## TaCr<sub>2</sub> (Fd-3m, No. 227), substitutional Na impurity at the Ta site, substitution level 1/8
MS-PBEl results
density of states within about 0.4 eV of the Fermi energy: 0.731 states/eV per atom

## CdIn<sub>2</sub>GeO<sub>6</sub> (R3, No. 146), neutral H interstitial, 40-atom simulation cell, with respect to the elemental phases
HSE06 results
remark: doubtful: it includes the strain energy of another functional's geometry
formation enthalpy: 0.95 eV

## MgCdSTe (P3m1, No. 156), neutral Cd-on-Te antisite (site 1 of 3), 36-atom simulation cell, with respect to the elemental phases
PBEsol results
formation enthalpy: 2.64 eV

## (11-20) ordered InP<sub>0.8</sub>As<sub>0.2</sub> surface (R-3m, No. 166), 5.8 Å slab
HSE06 results
computed E<sub>gap</sub>: 0.00 eV

## Pb2Sn2SeSTe2 (Pmm2)
PBEsol results
highest zone-center phonon frequency of the computed cell: 165.4 cm^-1

## WC-type hafnium monosulfide
r2SCAN results
density of states within about 0.4 eV of the Fermi energy: 0.098 states/eV per atom

## LaTaN2O (Pbcm), (010) surface, 5.6 Å film
HISS results
ionization energy: 5.38 eV

## (100) Ta<sub>2</sub>NbGe<sub>2</sub> surface (P4/mbm, No. 127), 6.8 Å slab
WC results
remark: doubtful: it includes the strain energy of another functional's geometry
γ<sub>surf</sub>: 2.28 J/m2

## LiEuO<sub>2</sub> (Pnma, No. 62)
PBEsol results
length of lattice vector a: 11.29 Å
b lattice parameter: 3.431 Å
cell parameter along the c axis: 5.307 Å
density ρ: 6.166 g/cc
mean nearest-neighbour distance: 1.989 Å
minimum nearest-neighbour distance: 1.893 Å

## (100) K<sub>2</sub>TlPO<sub>4</sub> surface (Imm2, No. 44), 11.3 Å slab
LDA results
remark: doubtful: it includes the strain energy of another functional's geometry
γ<sub>surf</sub>: 0.50 J/m2

## MgHg4Zn3S8 (P3m1), neutral S vacancy (site 2 of 8), 48-atom cell
HSE06 results
computed maximum gap around the Fermi energy: 1.163 eV
computed gap between the highest occupied and lowest unoccupied levels: 1.163 eV

## (110) MgAg<sub>8</sub>Sn<sub>2</sub> surface (C2/m, No. 12), 11.8 Å slab
HSE12s results
remark: doubtful: it includes the strain energy of another functional's geometry
γ<sub>surf</sub>: 0.85 J/m2

## CuO (P42/mmc)
SCAN results
density of states within about 0.4 eV of the Fermi energy: 0.558 states/eV per atom

## Ba<sub>3</sub>SrCu<sub>2</sub>Si<sub>4</sub>O<sub>14</sub> (Cm, No. 8)
r2SCAN results
V/N: 14.9 Å³ per atom

## TiAgIn (P63/mmc), (11-20) surface, 9.3 Å film
LDA results
remark: doubtful: it includes the strain energy of another functional's geometry
γ<sub>surf</sub>: 1.47 J/m2

## HfMo<sub>3</sub> (Immm, No. 71)
r2SCAN results
Debye characteristic temperature from elastic data: 350.9 K

## berndtite (tin(IV) sulfide) (P-3m1, No. 164), nanosheet, number of layers: 2
HSE06@PBE results
electron affinity: 4.93 eV
experiment: SnS2 (P-3m1): electron affinity = 4.2 eV

## (110) V<sub>5</sub>Mo<sub>4</sub>Rh surface (P4/mmm, No. 123), 6.4 Å slab
HSE12 results
computed E<sub>gap</sub>: 0.00 eV

## (11-20) ScPbIO<sub>6</sub> surface (P312, No. 149), 10.7 Å slab
HSEsol results
ionization energy: 8.00 eV

## vanadium diselenide (VSe<sub>2</sub>) (P6<sub>3</sub>/mmc, No. 194), nanosheet, number of layers: 4
r2SCAN+D3(BJ) results
density of states within about 0.2 eV of the Fermi energy: 0.348 states/eV per atom
spin polarization near E<sub>F</sub>: 61.24 %
maximum site-projected spin moment: 1.269 μ_B

## V<sub>15</sub>Rh (Pm-3m, No. 221), neutral Rh-on-vanadium antisite (site 2 of 4), 32-atom simulation cell
optB88-vdW results
density of states within about 0.4 eV of the Fermi energy: 1.284 states/eV per atom

## HoPtSi (Pnma, No. 62)
r2SCAN results
remark: doubtful: it includes the strain energy of another functional's geometry
formation enthalpy: -1.33 eV per atom

## Li2BaSrBi2 (P-3m1), (11-20) surface, 7.4 Å film
HSE06 results
electron affinity: 2.86 eV

## (0001) Pd<sub>3</sub>Cu surface (P6<sub>3</sub>/mmc, No. 194), 4.4 Å slab
r2SCAN results
γ<sub>surf</sub>: 1.49 J/m2

## (010) La<sub>2</sub>ZnRhO<sub>6</sub> surface (P2<sub>1</sub>/c, No. 14), 8.5 Å slab
r2SCAN results
electron affinity: 5.03 eV

## Zr2N2Te (P63/mmc)
PET-OMAD-S (machine-learned potential) results
formation enthalpy: -1.58 eV per atom

## BiSb<sub>3</sub>Te<sub>6</sub>, slab model of the (010) surface, slab thickness of about 8 Å, indexed in the ordered cell, Te atoms nearest the surface replaced with S
HSE06 results
computed E<sub>gap</sub>: 1.02 eV

## Zr<sub>2</sub>Rh<sub>2</sub>In (P4/mbm, No. 127), neutral native In interstitial, 30-atom simulation cell, with respect to the elemental phases
BEEF-vdW results
remark: doubtful: it includes the strain energy of another functional's geometry
formation enthalpy: 2.97 eV

## scandium monosulfide (ScS) (P6<sub>3</sub>/mmc, No. 194), (11-20)-oriented surface, 5.4 Å slab
r2SCAN results
mean nearest-neighbour distance: 2.468 Å
film thickness (nucleus to nucleus): 3.832 Å
minimum nearest-neighbour distance: 2.413 Å

## awaruite (Ni<sub>3</sub>Fe), substitutional Cd impurity at the Ni site, substitution level 1/24
r2SCAN results
remark: doubtful
net magnetic moment of the simulation cell (spin only): 40.33 μ_B

## ScAuSn, slab model of the (10-10) surface, slab thickness of about 8 Å, indexed in the ordered cell, Au atoms nearest the surface replaced with Pd
HSE06 results
computed E<sub>gap</sub>: 0.00 eV

## (010) Y<sub>4</sub>CuIn surface (P2<sub>1</sub>/m, No. 11), 10.4 Å slab
HSE06 results
computed E<sub>gap</sub>: 0.00 eV